First-principles data

## Y2Sc3SiTe5 [C2/m, #12]
r2SCAN+SOC results
remark: doubtful: it includes the strain energy of another functional's geometry
mixing energy relative to Sc5SiTe5 and Y5SiTe5 in the C2/m structure: 20.38 meV atom⁻¹